First-principles data

Task: estimate the r2SCAN meta-GGA result for BaGe2P2 (space group P42mc).
Answer: Kurtz–Perry effective second-harmonic generation coefficient dKP 41.7 pm/V, max. d_SHG (all polarizations parallel) 79.4 pm/V and Miller δ 0.044 pm/V

Task: estimate the r2SCAN+U and HSE06 result for Mn3O4 (space group Pbcm).
Answer: static dielectric constant κ 19.6